Crystal & Space group & Functional & Result \\
\hline
TiMn3Ga2C2 & No. 156 & DFT-r2SCAN & Ti-3d N(EF) per eV per Ti atom 0.82; Mn-3d N(EF) per eV per Mn atom 0.48; Ga-4s N(EF) per eV per Ga atom 0.009; Ga-4p N(EF) per eV per Ga atom 0.12; C-2p N(EF) per eV per C atom 0.049 \\
La6Ir3Sb & P21/m & DFT-r2SCAN & La-5d N(EF) per eV per La atom 0.68; La-4f N(EF) per eV per La atom 0.059; Ir-5d N(EF) per eV per Ir atom 0.11; Sb-5s N(EF) per eV per Sb atom 0.010; Sb-5p N(EF) per eV per Sb atom 0.17 \\